Calculated properties

wurtzite-derived Mg<sub>2</sub>PN<sub>3</sub> (100) with a cubic Ca (110) overlayer; r2SCAN+rVV10 with HSE06 band edges (remark: this method failed a lab check: a barrier's change between two metals on one substrate); Schottky barrier height for electrons 2.60 eV; Schottky barrier height for holes 2.55 eV
cubic GaP (111)B with a D88 Ti<sub>5</sub>Si<sub>3</sub> (0001) overlayer; r2SCAN+rVV10 with HSE06 band edges (remark: this method failed a lab check: a barrier's change between two metals on one substrate); Schottky barrier height for electrons 1.26 eV; Schottky barrier height for holes 0.952 eV
Ir on Ge(111); r2SCAN with HSE06 band edges; Schottky barrier height for electrons 0.656 eV; Schottky barrier height for holes -0.00347 eV; vs lab value: Ir on Ge: Schottky barrier for electrons 0.42 eV (300 K, n-type; average where reported values spread)
cubic InP (111)B/rhombohedral Bi<sub>2</sub>Te<sub>2</sub>Se (0001) heterostructure; r2SCAN+rVV10 with HSE06 band edges; hole barrier from InP into Bi<sub>2</sub>Te<sub>2</sub>Se 0.441 eV; electron barrier from Bi<sub>2</sub>Te<sub>2</sub>Se into InP 1.53 eV
β-Ga2O3/β-Al1.25In0.5Ga0.25O3 on β-Al1.25In0.5Ga0.25O3(010); a dielectric-dependent hybrid + SOC; electron barrier from β-Ga<sub>2</sub>O<sub>3</sub> into β-Al<sub>1.25</sub>In<sub>0.5</sub>Ga<sub>0.25</sub>O<sub>3</sub> 0.444 eV; computed E<sub>g</sub>(β-Ga<sub>2</sub>O<sub>3</sub>) 5.00 eV; computed E<sub>g</sub>(β-Al<sub>1.25</sub>In<sub>0.5</sub>Ga<sub>0.25</sub>O<sub>3</sub>) 5.59 eV
cubic GaP (110) on top of cubic SrTiO<sub>3</sub> (100), coincidence cell 4; r2SCAN+rVV10; work of separation 0.663 J/m^2; d<sub>min</sub> (film–substrate) 1.86 Å; interfacial dipole shift 1.22 eV
MnSb<sub>2</sub>F<sub>12</sub> in bilayer form; r2SCAN+rVV10; work of separation 0.281 J/m^2; interlayer shear stiffness 27.8 GPa/nm; vertical separation Δz from the lower layer's top atom to the upper layer's bottom atom 0.767 Å
rock-salt hafnium carbide (space group No. 225); r2SCAN meta-GGA; compression modulus 246 GPa; vs lab value: bulk modulus 243 GPa (rock salt, single crystal, from measured single-crystal elastic constants)
Pnma SrCaGe(100) on Fm-3m PbS(100); r2SCAN+rVV10; work of separation 1.10 J/m^2; d<sub>min</sub> (film–substrate) 2.76 Å; interfacial dipole shift -1.43 eV
GaAs/In<sub>0.375</sub>Al<sub>0.125</sub>Ga<sub>0.5</sub>As interface grown on GaAs(001); HSE06 + SOC; electron barrier from GaAs into In<sub>0.375</sub>Al<sub>0.125</sub>Ga<sub>0.5</sub>As -0.150 eV; hole barrier from GaAs into In<sub>0.375</sub>Al<sub>0.125</sub>Ga<sub>0.5</sub>As -0.0889 eV; computed E<sub>g</sub>(GaAs) 1.30 eV; computed E<sub>g</sub>(In<sub>0.375</sub>Al<sub>0.125</sub>Ga<sub>0.5</sub>As) 1.07 eV
lithium cobalt oxide (0001) on a trigonal silica(10-11) substrate, coincidence cell 3; r2SCAN+rVV10; d<sub>min</sub> (film–substrate) 1.83 Å
tetragonal RbN<sub>3</sub> (100)/tetragonal SnO<sub>2</sub> (100) heterostructure, coincidence cell 2; r2SCAN+rVV10 with HSE06 band edges; hole barrier from RbN<sub>3</sub> into SnO<sub>2</sub> 1.47 eV; electron barrier from SnO<sub>2</sub> into RbN<sub>3</sub> 4.18 eV